DFT results

Calculations on the Ge–vacancy complex (Ge_Al–v_N) in wurtzite aluminium nitride (charge +1, spin 1/2, about Cs symmetry, nucleus: N with 4 Al at 1.86 to 1.92 Å, 4.36 Å from the atom with the most spin, mean of 2 alike) with DD-PBE0 on HSE06 geometries yield an isotropic hyperfine parameter A_iso of ¹⁴N of 8.88 MHz, a ¹⁴N anisotropic hyperfine constant b (A∥ = a + 2b) of 1.26 MHz, a quadrupolar coupling constant CQ for nitrogen-14 of 0.37 MHz and a spin-up minus spin-down electron count in the atom's Voronoi cell of 0.026 electrons.
Calculations on a Nb-on-Ga substitution (Nb_Ga) in wurtzite gallium mononitride (charge 0, spin 1, about C3v symmetry, nucleus: N with 3 Ga at 1.93 Å and 1 Nb at 2.16 Å, 2.16 Å from the atom with the most spin) with DD-PBE0 on HSE06 geometries yield an isotropic hyperfine parameter A_iso of ¹⁴N of -3.10 MHz, a ¹⁴N anisotropic hyperfine constant b (A∥ = a + 2b) of -0.68 MHz, a quadrupolar coupling constant CQ for nitrogen-14 of -1.02 MHz and a spin-up minus spin-down electron count in the atom's Voronoi cell of 0.073 electrons.